Simulation summary

HfHg7As16 (space group P1) by r2SCAN+rVV10 → net magnetic moment 0.0 μB per atom
CuAu-I In0.5Al0.5As(112) slab by r²SCAN (remark: on (112), with the saddle 0.69 eV below the gas) → barrier to splitting gaseous H2O in r2SCAN 0.00 eV
Zn3Mo2O9(001) slab (space group P2_1/m) by the study of adsorption in HSE06+D4 (starting from r2SCAN's structures) → adsorption energy of CO by HSE06+D4 -0.61 eV
Zr3N4 (space group Pnma) by HSE06 with spin-orbit coupling where it matters, averaged at 300 K, over all directions → mean hole mass in HSE06 0.80 mₑ
CaZrN2 (space group R-3m) by a search for surface states (r2SCAN) → calculated semilocal surface band gap 0.78 eV
CsNaTe(001) slab (space group P4/nmm) by r²SCAN → semilocal ionisation energy 3.00 eV, semilocal electron affinity 0.28 eV
Li15Pb4 (space group I-43d) by r²SCAN → volume 19 Å³ per atom
CuGaTeSe (space group Cc) by r²SCAN → formation energy -0.4 eV per atom
C15 CaIr2 (space group Fd-3m) by r²SCAN → spin polarisation of the current, negative for the minority spin 32 %, lowest plasma frequency of any direction 3.76 eV, highest plasma frequency of any direction 3.76 eV, resistivity times mean free path 16.0 10⁻¹⁶ Ω m², resistivity times mean free path, along the best axis 16.0 10⁻¹⁶ Ω m², resistivity times mean free path, along the worst axis 16.0 10⁻¹⁶ Ω m²
Ta6V3Ni3C2 (space group Imm2), (101) surface by RPBE → adsorption energy of H by RPBE -0.96 eV
K2Ag2SnSe4 (space group P2/c) by DD-RSH-CAM with spin-orbit coupling → calculated band gap 2.3 eV [measured: K2Ag2SnSe4 (monoclinic): band gap = 1.8 eV (single crystal)]
Ca3Ru4Ga4 (space group I-43m) by r²SCAN → shear modulus 42 GPa, Young's modulus 111 GPa
In2Ti2O7 (space group C2/m) by HSE06 → calculated least direct gap 4.86 eV
Ba2CeMnO5 (space group Imma) by r2SCAN+U → largest atomic moment 3.86 μB, magnetisation 0.00 T, lead of parallel spins over the best other order -58 meV per magnetic atom
Pd5Hg3 (space group Cmmm) by r²SCAN → shear modulus 36 GPa, Young's modulus 99 GPa
Sc4Sb3Se (space group Cmmm) by r2SCAN+rVV10 → shear modulus 47 GPa, Young's modulus 116 GPa